Computed values

When Ir on Zr's site in monoclinic ZrO2 in P21/c (charge +3, spin 2, about C1 symmetry, nucleus: O with 3 Zr at 2.17 to 2.24 Å, 2.92 Å from the atom with the most spin) is calculated with r²SCAN on HSE06 geometries (remark: in a test radical the isotropic part was over 25% off the all-electron value), the isotropic ¹⁷O hyperfine coupling a is -22.2 MHz and the axial ¹⁷O hyperfine coupling b (A∥ = a + 2b) is -28.0 MHz.

When Al(CH3)2Cl adsorbed on Al-terminated Al3Ti(110) precovered with 15.0 F per nm² (1.4 nm² cell) is calculated with RPBE//rev-vdW-DF2 (remark: the same calculation in rev-vdW-DF2 missed its lab check on clean surfaces; the surface itself rearranges; the layer rearranges into a higher form than its reference, and a lower one may exist; the layer has a lower arrangement that the search missed; may include a further rebuilding of the surface), the adsorption energy (negative if bound) is -0.34 eV.

When Al(CH3CH(CH2)CH3)2Cp/RuAl(110) (Al/Ru termination) is calculated with detailed balance with unit sticking on r²SCAN+rVV10//rev-vdW-DF2 (remark: the same calculation in rev-vdW-DF2 missed its lab check on binding energies; an adsorbate's ring lies on the surface, and has nearly left its metal; the slab's lower magnetic state isn't used), the log10 of the desorption rate constant in s⁻¹ (200 °C) is -20.5, the log10 of the desorption rate constant in s⁻¹ (300 °C) is -13.2 and the log10 of the desorption rate constant in s⁻¹ (400 °C) is -8.0.

We ran B3LYP-D4/C-PCM on the first intermediate in the aqueous cleavage of the Si-C bond of SiF3-CH2SiH3 (a cluster model of SiC or SiCO) by NH2O⁻ (3 further explicit waters, etchant at 1 mol/L, associative path; at this point: adduct) and found that its Si-C distance (bond to the leaving group) is 1.868 Å, its Si-O distance (new bond) is 1.696 Å and its angle between the new bond and the bond to the leaving group is 123 degrees.

We ran HSE06-D3(BJ)//r²SCAN+rVV10 on the reaction O-Sn(tBu)(NMe2)2* + H2O → O-Sn(tBu)(NMe2)(OH)* + HNMe2 (co-reactant's ligand exchange; following O-H* + Sn(tBu)(NMe2)3 → O-Sn(tBu)(NMe2)2* + HNMe2; the grafted Sn is bonded to one O of the surface) on (101) surface of α-cristobalite SiO<sub>2</sub> with 4.9 Q³ silanols per nm² (in-plane supercell area of 1.63 nm²) (remark: not checked against measurements) and found that its adsorption energy before reaction (negative if bound) is -0.70 eV, its reaction energy (from the separated reactants to the separated products) is -0.03 eV, its reaction energy (from the separated reactants to the separated products, at the best site found) is -0.28 eV, its reaction energy (from the separated reactants to the adsorbed products, before desorption) is -0.59 eV and its desorption energy of the gaseous product is 0.56 eV.

We ran optB86b-vdW on r²SCAN geometries on Sn diffusing by the vacancy mechanism in TaN in P-6m2, No. 187 (substitutional on the N site, paired with a N vacancy, chemical potentials limited by the elemental phases or spontaneous vacancy formation, competing compounds neglected) (remark: the same calculation in r2SCAN missed its lab check; may not be converged with the cell's size; a structure wasn't relaxed in its final electronic state; diffusion in real samples may be far faster) and found that its activation energy of diffusion with equilibrium vacancies (Ta-rich) is 6.07 eV and its activation energy of diffusion with equilibrium vacancies (N-rich) is 8.74 eV.

We ran HSE06 + transition-state theory with a kT/h prefactor on an O vacancy near the interface of SiO<sub>2</sub> deposited on the polar faces of Al<sub>0.25</sub>Ga<sub>0.75</sub>N (1.1 Å into the amorphous SiO2 from interface 2, the N face, (000-1), of Al0.25Ga0.75N against SiO2, total charge +1, reaction: Si-H-Si → Si-Si + H on a nearby anion) (remark: one path at one site in one model; not checked against measurements) and found that its log10 of the zero-point-corrected forward rate per second (at 125 °C) is -20.6, its log10 of the zero-point-corrected forward rate per second (at 400 °C) is -6.7, its log10 of the zero-point-corrected reverse rate per second (at 125 °C) is -5.1 and its log10 of the zero-point-corrected reverse rate per second (at 400 °C) is 2.5.

We ran r2SCAN on a pair made of Mg incorporated on the Sc sublattice and an O-site vacancy in cubic Sc<sub>2</sub>O<sub>3</sub> (lowest-energy configuration for each charge state) (remark: its two charges lie on unlike sites or axes; not checked against measurements) and found that its transition level above valence band (+1/0) is 3.13 eV, its pressure coefficient of the transition level's height above the valence band (+1/0) is -8 meV/GPa and its pressure coefficient of the transition level's depth below the conduction band (+1/0) is 16 meV/GPa.

When an In atom (bonded to 5 O; 3.64 Å from the defect) at an O vacancy (charge +2; the missing O was bonded to 3 In; nearest metals In at 1.9 Å, In at 2.1 Å, In at 3.0 Å, In at 3.6 Å and In at 3.7 Å) in amorphous In-Zn-O with In:Zn = 5:1 is calculated with r2SCAN (remark: such values missed their lab check, which had only other elements; a learned potential made the glass; includes a lasting rearrangement of the glass), the quadrupole coupling C_Q of ¹¹⁵In is 326 MHz and the field-gradient asymmetry η is 0.33.

When diffusion of the pair of substitutional Mn and a vacancy on Ti sites along the (131) twin boundary in C54 TiSi2 (axis convention a < b < c (shortest to longest)) is calculated with r2SCAN (remark: not checked against measurements; a lower path may exist), the migration barrier (along [10-1]) is 3.96 eV, the migration barrier (in the plane, perpendicular to [10-1]) is 4.52 eV, the migration barrier in the easiest direction minus the bulk's is -0.07 eV and the migration barrier in the easiest direction minus the bulk's, plus the segregation energy is -1.35 eV.

We ran DD-PBE0 on HSE06 geometries on Ni incorporated on the Si sublattice in zinc blende SiGe (chemically ordered alloy, net charge -2, total spin 1, point group approx. C3v) and found that its net spin on all the Ge atoms is 0.60 electrons, its net spin on all the Ni atoms is 0.96 electrons and its net spin on all the Si atoms is 0.43 electrons.

When H abstraction from one dmpd ligand, Ru(dmpd)2* → Ru(CH<sub>3</sub>C(CH)CHC(CH<sub>2</sub>)CH<sub>3</sub>)(dmpd)* + H*, on CO-covered Ru(0001) (7.5 nm⁻²) (1.59 nm² cell, dmpd: 2,4-dimethylpentadienyl) is calculated with optB88-vdW//rev-vdW-DF2 (remark: the same calculation in rev-vdW-DF2 missed its lab check on clean surfaces' barriers), the activation barrier from the adsorbed reactant is 0.90 eV and the energy of the transition state less that on the clean surface, both relative to the gas is 0.62 eV.